r2SCAN predicts that Cu substituting for Pd (site 3 of 5) in MnPd14Au (P4/mmm) (1 in 28) has a density of states N(E) averaged over approximately EF ± 0.4 eV of 1.156 states/eV per atom, a spin polarization around the Fermi energy of -21.25 % and a highest spin moment of any atom of 4.326 Bohr magnetons.

AM05 gives MgLaPtGe2 (I-4m2) a density of states N(E) averaged over approximately EF ± 0.4 eV of 0.252 states/eV per atom.

vdW-DF predicts that a sulfur-on-oxygen substitution (SO) (site 2 of 2) in hexagonal BaFeO3 (substitution level 1/18) has a density of states N(E) averaged over approximately EF ± 0.4 eV of 0.261 states/eV per atom, a spin polarization around the Fermi energy of -78.76 %, a net spin magnetisation per cell of 19.95 Bohr magnetons and a highest spin moment of any atom of 3.570 Bohr magnetons.

optB86b-vdW predicts that ScZrN2 (P4/mmm) has a density of states N(E) averaged over approximately EF ± 0.4 eV of 0.229 states/eV per atom.

r2SCAN predicts that Sc3SiTe2 (C2/m) has a density of states N(E) averaged over approximately EF ± 0.4 eV of 0.415 states/eV per atom.

HSE06 predicts that an indium-on-germanium substitution (InGe) in Mn3Ge (P63/mmc, no. 194) (dopant: In, 16.7%) has a density of states N(E) averaged over approximately EF ± 0.4 eV of 0.502 states/eV per atom, a spin polarization around the Fermi energy of -54.06 %, a net spin magnetisation per cell of 75.67 Bohr magnetons and a highest spin moment of any atom of 4.282 Bohr magnetons.

OFR2 gives a niobium-on-titanium substitution (NbTi) in Hf3TiAl8 (R3m, no. 160) (substitution level 1/4) a density of states N(E) averaged over approximately EF ± 0.4 eV of 0.418 states/eV per atom.

vdW-DF-cx gives neutral antisite phosphorus on the vanadium sublattice (P(V)) (14-fold site) in V5B2P (I4/mcm, no. 140) (simulation box of 32 atoms) a density of states N(E) averaged over approximately EF ± 0.4 eV of 0.465 states/eV per atom.

HISS gives a copper-on-gold substitution (CuAu) in AuAg2 (Fddd, no. 70) (substitution level 1/8) a density of states N(E) averaged over approximately EF ± 0.4 eV of 0.231 states/eV per atom.

rMS-RPBEl gives a gallium-on-silicon substitution (GaSi) (site 2 of 2) in Pd2Si (P31m, no. 157) (substitution level 1/9) a density of states N(E) averaged over approximately EF ± 0.4 eV of 0.252 states/eV per atom.

LDA predicts that Pb substituting for Nb in NbRh (P4/mmm) (1 in 16) has a density of states N(E) averaged over approximately EF ± 0.4 eV of 0.823 states/eV per atom.

optB88-vdW gives neutral antisite phosphorus on the niobium sublattice (PNb) (site 2 of 5) in Ta3Nb5P8 (Cm, no. 8) (simulation box of 32 atoms) a density of states N(E) averaged over approximately EF ± 0.4 eV of 0.364 states/eV per atom.

HSE06 gives TaVCrC2 (R3m, no. 160) a density of states N(E) averaged over approximately EF ± 0.4 eV of 0.508 states/eV per atom.

r2SCAN predicts that a neutral vacancy on the tantalum sublattice (VTa) (6-fold site) in Ta5MoN6 (P31m, no. 157) (simulation box of 36 atoms) has a density of states N(E) averaged over approximately EF ± 0.4 eV of 0.170 states/eV per atom.

PBEsol gives a silver-on-gold substitution (AgAu) in Pd2Au3In3 (P31m, no. 157) (substitution level 1/9) a density of states N(E) averaged over approximately EF ± 0.4 eV of 0.236 states/eV per atom.

r2SCAN predicts that ε-TaN (P-62m, no. 189) has a density of states N(E) averaged over approximately EF ± 0.4 eV of 0.100 states/eV per atom.

r2SCAN+rVV10 gives a tungsten-on-chromium substitution (WCr) in CrAl3 (I4/mmm, no. 139) (substitution level 1/8) a density of states N(E) averaged over approximately EF ± 0.4 eV of 0.290 states/eV per atom, a spin polarization around the Fermi energy of -12.78 %, a net spin magnetisation per cell of 1.168 Bohr magnetons and a highest spin moment of any atom of 2.948 Bohr magnetons.

PBEsol predicts that a lead-on-tin substitution (PbSn) in Ag6SnSb (P4/mmm, no. 123) (substitution level 1/4) (remark: doubtful) has a density of states N(E) averaged over approximately EF ± 0.4 eV of 0.274 states/eV per atom.

HSE06 gives Sc4Rh2CuZn (R-3m, no. 166) a density of states N(E) averaged over approximately EF ± 0.4 eV of 0.503 states/eV per atom.

BEEF-vdW gives a silver-on-palladium substitution (AgPd) in Co3PdNi3 (R3, no. 146) (substitution level 1/4) a density of states N(E) averaged over approximately EF ± 0.4 eV of 1.148 states/eV per atom, a spin polarization around the Fermi energy of -70.49 %, a net spin magnetisation per cell of 28.62 Bohr magnetons and a highest spin moment of any atom of 1.753 Bohr magnetons.

r2SCAN+SOC predicts that a potassium-on-cesium substitution (KCs) in CsAgCl3 (I4/mmm, no. 139) (substitution level 1/6) has a density of states N(E) averaged over approximately EF ± 0.4 eV of 0.221 states/eV per atom.

r2SCAN predicts that a neutral vacancy on the aluminum sublattice (VAl) (site 1 of 2) in UNi2Al3 (Cmmm, no. 65) (simulation box of 36 atoms) has a density of states N(E) averaged over approximately EF ± 0.4 eV of 0.739 states/eV per atom, a net spin magnetisation per cell of 0.001 Bohr magnetons and a highest spin moment of any atom of 2.165 Bohr magnetons.

r2SCAN+SOC gives an antimony-on-tantalum substitution (SbTa) (site 3 of 3) in Ta5NbN3 (R3, no. 146) (substitution level 1/20) a density of states N(E) averaged over approximately EF ± 0.4 eV of 0.442 states/eV per atom.

r2SCAN gives a zinc-on-aluminum substitution (ZnAl) (8-fold site) in BaGa4Al3 (P4/mmm, no. 123) (dopant: Zn, 16.7%) (remark: doubtful: the k-mesh, or the interpolation on it, may be too coarse) a density of states N(E) averaged over approximately EF ± 0.4 eV of 0.233 states/eV per atom.

PBEsol gives a neutral vacancy on the barium sublattice (VBa) in BaSi (Pnma, no. 62) (simulation box of 32 atoms) a density of states N(E) averaged over approximately EF ± 0.4 eV of 0.479 states/eV per atom.

optB88-vdW predicts that Ta3In (P4/mmm, no. 123) has a density of states N(E) averaged over approximately EF ± 0.4 eV of 0.598 states/eV per atom.

HSE06 predicts that a neutral vacancy on the germanium sublattice (VGe) (6-fold site) in Pt2NiGe4 (R-3m, no. 166) (simulation box of 28 atoms) has a density of states N(E) averaged over approximately EF ± 0.4 eV of 0.297 states/eV per atom.

BLYP predicts that Cr3Si-type Ti3Pt has a density of states N(E) averaged over approximately EF ± 0.4 eV of 1.294 states/eV per atom.

TM predicts that FeInGaSe4 (I-4) has a density of states N(E) averaged over approximately EF ± 0.4 eV of 0.194 states/eV per atom, a spin polarization around the Fermi energy of -79.64 % and a highest spin moment of any atom of 3.234 Bohr magnetons.

HSE06 gives RhIn6 (P4/mmm, no. 123) a density of states N(E) averaged over approximately EF ± 0.4 eV of 0.403 states/eV per atom.

MVS predicts that YRh4Si2 (P42/mnm) has a density of states N(E) averaged over approximately EF ± 0.4 eV of 0.631 states/eV per atom.

MS-PBEl gives Ca3Ru4Ga4 (I-43m) a density of states N(E) averaged over approximately EF ± 0.4 eV of 0.587 states/eV per atom.